With DFT (PBEsol), we obtain for neutral La on the Sr site in tetragonal SrLaTi2O6 [I-42m] (40-atom host supercell, chemical potentials taken from the elemental phases) an E_f of -0.2 eV. With MACE-MPA-0 (machine-learned potential), we obtain for neutral Si on the Au site in cubic V6AuSi [Pm-3] (32-atom host supercell, chemical potentials taken from the elemental phases) an E_f of -1.9 eV. With DFT (PBEsol), we obtain for neutral Si on the Ge site (4-fold site) in orthorhombic ordered SnGe1.5Si0.5N4 [Imm2] (28-atom host supercell, chemical potentials taken from the elemental phases) an E_f of -1.7 eV. With DFT (PBEsol), we obtain for neutral Ir on the Y site in rhombohedral Y2Ir3Ga [R-3m] (48-atom host supercell, chemical potentials taken from the elemental phases) an E_f of 2.8 eV. Calculations on a neutral vacant Y site (8-fold site) in tetragonal Mg3Y2 [P4/mmm] (Y-rich environment, 40 atoms per supercell) with HSE06 hybrid DFT (remark: doubtful: it includes the strain energy of another functional's geometry) yield an E_f of 1.8 eV. Calculations on a neutral vacant Zn site (4-fold site) in tetragonal Ba2Au4Zn3Ga [P-4m2] (30-atom host supercell, chemical potentials taken from the elemental phases) with PET-OMat-S (machine-learned potential) yield an E_f of 0.4 eV. Calculations on a neutral Ni vacancy (site 3 of 7) in CoNi7Ge4 [Pm] (24-atom cell, from the pure elements) with DFT-LDA (remark: doubtful: it includes the strain energy of another functional's geometry) yield an E_f of 0.8 eV. Calculations on neutral interstitial Zn in monoclinic Cd2Sn3ZnO6 [Cm] (24-atom host supercell, chemical potentials taken from the elemental phases) with rVV10 yield an E_f of 0.9 eV. Calculations on a neutral vacant Ba site in rhombohedral Ba2PdSe [R-3m] (28-atom host supercell, chemical potentials taken from the elemental phases) with DFT (PBEsol) yield an E_f of 5.0 eV. Calculations on neutral Al on the In site (site 1 of 2) in rhombohedral ordered In0.5Ga0.25Al0.25As [R3m] (32-atom host supercell, chemical potentials taken from the elemental phases) with PBEsol+D3(BJ) (remark: doubtful: it includes the strain energy of another functional's geometry) yield an E_f of -0.4 eV. With DFT-LDA, we obtain for a neutral vacant Al site (site 5 of 5) in monoclinic Ga3Al5N7As [Cm] (32-atom host supercell, chemical potentials taken from the elemental phases) (remark: doubtful: it includes the strain energy of another functional's geometry) an E_f of 7.1 eV. With AM05, we obtain for a neutral Cl vacancy in Li2TlBiCl6 [R-3] (30-atom cell, from the pure elements) (remark: doubtful: it includes the strain energy of another functional's geometry) an E_f of 2.9 eV. Calculations on a neutral Ta-on-Nb antisite in TaNb2Mo2Si10 [Fmmm] (45-atom cell, from the pure elements) with PET-OMat-S (machine-learned potential) yield an E_f of 0.1 eV. Calculations on neutral Bi on the Sr site (site 2 of 4) in tetragonal Sr10Bi4O3 [I4/mmm] (34-atom host supercell, chemical potentials taken from the elemental phases) with optB88-vdW (remark: doubtful: it includes the strain energy of another functional's geometry) yield an E_f of -0.4 eV. With PET-OMat-S (machine-learned potential), we obtain for a neutral vacant Pd site (6-fold site) in monoclinic Ca3Pd7Ag2 [C2/m] (36-atom host supercell, chemical potentials taken from the elemental phases) an E_f of 1.6 eV. Calculations on a neutral vacant Na site in anti-ReO3-type Na3N (N-rich environment, 32 atoms per supercell) with PET-OMat-S (machine-learned potential) yield an E_f of 1.8 eV.